Simulation summary

Compound & Symmetry & Case & Theory & EA [eV] \\
\hline
Si3N4 & - & (0001) slab, about 7 Å thick, with P for the outermost N & PBE & 4.30 \\
2H-WTe2 & P63/mmc & sheet, 3 layers & rev-vdW-DF2 & 3.92 \\